Cs2SiSe4 in C2/m, No. 12 was studied in HSE06, where its theoretical direct band gap equals 2.91 eV and its theoretical band gap including spin-orbit coupling equals 2.85 eV.
the Ba3Pt(130) surface in Cmmm, No. 65 was studied in r²SCAN (remark: perhaps lowered by a distortion), where its E_surf equals 0.3 J/m^2.
Within r²SCAN, Pd6Te in R-3m, No. 166 is found to have a magnetization M of 0.0 μB per atom.
C2O2N2Br2 in P2_1/c, No. 14 was studied in r2SCAN+rVV10, where its incompressibility equals 13 GPa.
Within r²SCAN, the Mn2Al5(11-20) surface in P6_3/mmc, No. 194 (slab: large) is found to have a r²SCAN ΔE_ads(Cl) of -1.56 eV.
Within HSE06, CdUO4 in Cmmm is found to have a Heyd–Scuseria–Ernzerhof (HSE06) bulk modulus B of 132 GPa, a HSE06 shear modulus G of 45 GPa and a modulus of elasticity (HSE06) of 121 GPa.
Within r2SCAN+rVV10, RbGe3As3 in Pnma, No. 62 is found to have a theoretical band-gap energy of 1.0 eV.
Ba15MnSn8Te24 in P1, No. 1 was studied in HSEsol (remark: the magnetic order is undecided), where its maximum local magnetic moment equals 4.56 Bohr magnetons and its magnetization equals 0.03 T.
Within r2SCAN+D4, Ta2PtSe7 in C2/m, No. 12 is found to have a mass per unit volume of 8.12 g cm⁻³, a decomposition energy (negative if stable) of 5 meV/atom and a total DOS at the Fermi energy of 0.10 per eV per atom.
The (001) surface of Fe6SnSi in P4/mmm (slab: large) was studied in RPBE (remark: relaxed again to a c axis 8% shorter than its try's), where its O adsorption energy (RPBE) equals -0.602 eV.
Within the study of a defect in DD-RSH-CAM (in r2SCAN+rVV10's lattice), a Zr substitutional on Nb (Zr_Nb) in Rb2AgNbS4 in Fddd, No. 70 is found to have a DD-RSH-CAM donor ionization energy of 3.95 eV, an EA − E_VBM of the defect (DD-RSH-CAM) of 1.04 eV and a distance of the deepest charge transition level from the closer band edge, calculated with DD-RSH-CAM of 1.04 eV.
Within r²SCAN, LiBa3Ru2O9 in Cmcm, No. 63 is found to have an incompressibility of 92 GPa.
Within r2SCAN+rVV10, the NaMnCl4(10-1) surface in C2/c, No. 15 is found to have an E_surf of 0.1 J/m^2.
Within r²SCAN, InAl2N3 in Cmc21 is found to have an E_f of -1.1 eV/atom.
Within r²SCAN, KYMg17 in R3m is found to have a mass per unit volume of 1.88 g cm⁻³, a decomposition energy (negative if stable) of 46 meV/atom, a crystal binding energy relative to isolated atoms of 1.77 eV/atom and a total DOS at the Fermi energy of 0.43 per eV per atom.
YCuSn2 in P4/nmm, No. 129 was studied in r²SCAN, where its mass per unit volume equals 7.22 g cm⁻³, its decomposition energy (negative if stable) equals 32 meV/atom, its crystal binding energy relative to isolated atoms equals 4.11 eV/atom and its total DOS at the Fermi energy equals 0.45 per eV per atom.